Computed values

compound, space group, system, functional, remark, result
(110)-oriented TiPt surface, "P4/mmm, #123", film thickness 5.9 Å, DFT-r2SCAN, -, workfunction 4.36 eV
MnFeCo3Pd3, C2/m, -, DFT-r2SCAN, -, net spin moment 1.75 μ_B/atom
Ca2MgPt2, Immm, "(100) surface, 8.6 Å film", DFT-HSE06, -, theoretical band gap 0.00 eV
(110)-oriented Pb2HgO2Cl2 surface, "C2/m, #12", film thickness 11.0 Å, DFT-r2SCAN, -, EA 3.51 eV
CaCu3AuAl8, "C2/m, #12", -, DFT-r2SCAN, -, mean atomic volume 15.7 Å3/atom
yttrium dicarbide, "C2/m, #12", "neutral vacancy on the C sublattice (next to 1 C), 24-atom supercell, Y-rich conditions", DFT-HSE06, doubtful: it includes the strain energy of another functional's geometry, formation energy E_f 0.46 eV
ZrRuPdGa, "I-4m2, #119", -, v2-sregTM, -, electronic DOS in a window of about ±0.2 eV centered on the Fermi energy 0.300 states/eV per atom; mean magnitude of the group velocity on the Fermi surface 6.291 10⁵ m/s
CaO4Cl2, -, "neutral vacancy on the O sublattice in a sheet, simulation box of 28 atoms", HISS, -, theoretical largest gap near EF 5.447 eV; theoretical electronic gap between occupied and empty levels 5.447 eV